Calculated properties

At the phonons at Γ and the response to a field (r2SCAN+rVV10) level, hexagonal O1 Se1 Sr1 Zn1 (P63mc, No. 186) (temperature: 600, carriers: holes, doping: 19) shows a zero-frequency dielectric constant ε(0) given to AMSET of 10.1 and an effective polar phonon energy of 36 meV.

At the phonons at Γ and the response to a field (r2SCAN+rVV10) level, rhombohedral Cd1 Pb3 Se4 (R-3m, No. 166) (temperature: 600, bands: hse06, carriers: electrons, doping: 19) shows a zero-frequency dielectric constant ε(0) given to AMSET of 101.8 and an effective polar phonon energy of 19 meV.